{"compound": "CoPt2Cu(100) surface", "space_group": "I4/mmm", "system": "slab thickness = 5.7 Å", "method": "DFT (PBEsol)", "E_surf [J m⁻²]": 2.37}
{"compound": "Sc3RuPd2", "space_group": "P4/mmm", "system": "neutral Sc-on-Ru antisite, 24-atom cell", "method": "r2SCAN meta-GGA", "average outward movement of the atoms coordinating the defect site [Å]": 0.129, "largest host-atom relaxation distance [Å]": 0.130}
{"compound": "K2NaInAs2", "space_group": "C2/c", "system": "neutral indium-on-potassium antisite, 24-atom simulation cell, with respect to the elemental phases", "method": "HSE06 hybrid DFT", "remark": "doubtful: it includes the strain energy of another functional's geometry", "E_f [eV]": 1.39}
{"compound": "Cs2OsO4", "space_group": "I-42m", "method": "HSE06 hybrid DFT", "theoretical density [g/cm³]": 4.169, "average distance from each atom to its closest neighbor [Å]": 2.130, "lattice constant a [Å]": 6.887, "length of lattice vector c [Å]": 8.732, "avg. distance from Cs to its 4 NNs [Å]": 3.010}
{"compound": "Sn2ZrF8", "space_group": "C2/m", "system": "isolated sheet, 1L", "method": "DFT-LDA", "calculated minimum direct energy gap [eV]": 4.483}
{"compound": "Y3C", "system": "(11-20) slab, approx. thickness 7 Å, Lu instead of the outermost Y", "method": "HSE06 hybrid DFT", "electronic DOS in a window of about ±0.2 eV centered on the Fermi energy [states/eV per atom]": 0.509}
{"compound": "Pt3ZnPb2", "space_group": "Cmcm", "method": "SevenNet-l3i5 (machine-learned potential)", "remark": "doubtful: it relaxed to a cell whose proportions differ from the given one's by over 8%", "V/N [A^3/atom]": 20.9}
{"compound": "Zn2Sn2As3Sb", "space_group": "C2", "system": "cadmium at the zinc position, 1-in-8 replacement", "method": "HSE06 hybrid DFT", "calculated max. energy gap near E_F [eV]": 0.436, "calculated HOMO-LUMO energy gap ΔE_HL [eV]": 0.436}
{"compound": "Ir4Co", "space_group": "C2/m", "method": "r2SCAN meta-GGA", "lattice constant a [Å]": 8.472, "b-axis length [Å]": 3.804, "length of lattice vector c [Å]": 5.991}
{"compound": "Sc3Ag2Ga4", "space_group": "C2/m", "system": "(001) surface, 21.8 Å film", "method": "HSE06 hybrid DFT", "work function [eV]": 4.15}
{"compound": "BaY3Ru", "system": "(001) slab, around 13 Å in thickness, indices relative to the ordered structure's axes, outermost Ba exchanged for La", "method": "DFT (PBEsol)", "electronic DOS in a window of about ±0.2 eV centered on the Fermi energy [states/eV per atom]": 1.195, "spin polarization near the Fermi level [%]": 21.57, "maximum local spin moment [Bohr magnetons]": 0.487}
{"compound": "La3LuO6", "space_group": "Cm", "method": "DFT (PBEsol)", "remark": "doubtful: the cell and its end members may not have kept one structure", "mixing energy relative to Lu2O3 and La2O3 in the P-3m1 structure [meV atom⁻¹]": 28.11}